Computed values

Task: estimate the HSE06 result for B33 NiTi (Cmcm).
Answer: wavenumber of the lowest-lying optical phonon at the Brillouin zone centre (negative if imaginary) 162.5 cm⁻¹

Q: What does PET-OMat-S (machine-learned potential) give for orthorhombic Sr2CdAsSb (Cmc21) (+1% biaxial strain in the (010) plane)?
A: The wavenumber of the lowest-lying optical phonon at the Brillouin zone centre (negative if imaginary) is 49.02 cm⁻¹.

Q: What does r2SCAN+D3(BJ) give for trigonal TiZr2S3Se3 (P3m1) (on the lattice of HfZr2S3Se3)?
A: The wavenumber of the lowest-lying optical phonon at the Brillouin zone centre (negative if imaginary) is 20.42 cm⁻¹.

Task: estimate the PBEsol result for monoclinic WNb4 (C2/m).
Answer: wavenumber of the lowest-lying optical phonon at the Brillouin zone centre (negative if imaginary) 113.1 cm⁻¹

Task: estimate the MEAM (force field) result for L12 CoPt3 (+1.2% shear strain between [110] and [001]).
Answer: wavenumber of the lowest-lying optical phonon at the Brillouin zone centre (negative if imaginary) 123.1 cm⁻¹

Task: estimate the PBEsol result for In4NAs3 (R3m).
Answer: wavenumber of the lowest-lying optical phonon at the Brillouin zone centre (negative if imaginary) 32.22 cm⁻¹

Task: estimate the PET-OMat-S (machine-learned potential) result for Zr8Co2FeNi (P422).
Answer: wavenumber of the lowest-lying optical phonon at the Brillouin zone centre (negative if imaginary) 78.80 cm⁻¹

Q: What does r2SCAN give for rhombohedral CdIn4Sb4Se (R3m)?
A: The wavenumber of the lowest-lying optical phonon at the Brillouin zone centre (negative if imaginary) is 24.93 cm⁻¹.

Task: estimate the r2SCAN result for tetragonal MoMnFeAl (P4mm) (+2.4% biaxial strain in the (100) plane).
Answer: wavenumber of the lowest-lying optical phonon at the Brillouin zone centre (negative if imaginary) 130.9 cm⁻¹

Task: estimate the PET-OMat-S (machine-learned potential) result for orthorhombic Cu2GeSe3 (+1% biaxial strain in the (010) plane, other dimensions held).
Answer: wavenumber of the lowest-lying optical phonon at the Brillouin zone centre (negative if imaginary) 55.17 cm⁻¹

Task: estimate the r2SCAN+D3(BJ) result for rhombohedral BaB2GeO6 (R-3) (-1.5% uniaxial strain along [0001]).
Answer: wavenumber of the lowest-lying optical phonon at the Brillouin zone centre (negative if imaginary) 111.8 cm⁻¹, one-third of the trace of the high-frequency dielectric tensor 3.112, n_avg (long-wavelength limit, mean over directions) 1.764 and refractive index difference n_e − n_o -0.099

Task: estimate the r2SCAN result for In5NP4 (R3m).
Answer: wavenumber of the lowest-lying optical phonon at the Brillouin zone centre (negative if imaginary) 38.19 cm⁻¹

Q: What does PET-OMAD-S (machine-learned potential) give for tetragonal TiNbAs (P4/nmm)?
A: The wavenumber of the lowest-lying optical phonon at the Brillouin zone centre (negative if imaginary) is 96.90 cm⁻¹.

Q: What does MACE-MPA-0 (machine-learned potential) give for NaDyS2 (R-3m) (+2% biaxial strain in the (11-20) plane, other dimensions held)?
A: The wavenumber of the lowest-lying optical phonon at the Brillouin zone centre (negative if imaginary) is 102.2 cm⁻¹.

Q: What does LDA+U give for trigonal BeCd2S3 (P-3m1)?
A: The wavenumber of the lowest-lying optical phonon at the Brillouin zone centre (negative if imaginary) is -183.3 cm⁻¹.

Q: What does PBEsol give for K2LaYO4 (P2/m) (+2.25% shear strain between [010] and [001])?
A: The wavenumber of the lowest-lying optical phonon at the Brillouin zone centre (negative if imaginary) is 86.48 cm⁻¹, the one-third of the trace of the high-frequency dielectric tensor is 3.704 and the n_avg (long-wavelength limit, mean over directions) is 1.925.